Simulation summary

According to PBEsol+SOC, MgPtCuTl (space group F-43m) (remark: without LO-TO splitting) has an ω_max(Γ) of 240 1/cm.
At the r2SCAN+D3(BJ) level, NaScBi2O6 (space group R3) (+1.5% biaxial strain in the (0001) plane) (remark: without LO-TO splitting) shows an ω_max(Γ) of 557 1/cm.
At the GGA-PBEsol level, ordered Mg0.25Cd0.75Te0.75S0.25 (space group Cm) (remark: without LO-TO splitting) shows an ω_max(Γ) of 320 1/cm.
According to r²SCAN, ordered FeAl1.5Ga0.5 (space group C2) (remark: without LO-TO splitting) has an ω_max(Γ) of 494 1/cm.
At the SevenNet-l3i5 (machine-learned potential) level, PtNiAl2 (space group I-4m2) (remark: without LO-TO splitting) shows an ω_max(Γ) of 350 1/cm.
At the LDA level, ordered CdSe0.5S0.25Te0.25 (space group Cmmm) (remark: without LO-TO splitting) shows an ω_max(Γ) of 199 1/cm.
According to HSE06, ordered In0.2Al0.8Sb0.8As0.2 (space group Cm) (remark: without LO-TO splitting) has an ω_max(Γ) of 339 1/cm.
According to HISS+SOC, IrO2 (space group P42/mnm) (remark: without LO-TO splitting) has an ω_max(Γ) of 819 1/cm. Experimentally, it has a highest zone-centre phonon of 752 cm⁻¹ (rutile, A1g, highest of Raman-active modes only, Raman scattering).
According to PET-OMat-S (machine-learned potential), ordered Cd0.75Zn0.25Te0.75S0.25 (space group Pmm2) (-2% uniaxial strain parallel to [001]) (remark: without LO-TO splitting) has an ω_max(Γ) of 245 1/cm.
According to r²SCAN, rubidium iodate (RbIO3) (space group R3m) (remark: without LO-TO splitting) has an ω_max(Γ) of 758 1/cm.
According to r²SCAN, ordered EuAg3Al0.5Ga1.5 (space group P-6m2) (remark: without LO-TO splitting) has an ω_max(Γ) of 278 1/cm.
According to GGA-PBEsol, WAlO4 (space group Cmmm) (remark: without LO-TO splitting) has an ω_max(Γ) of 868 1/cm.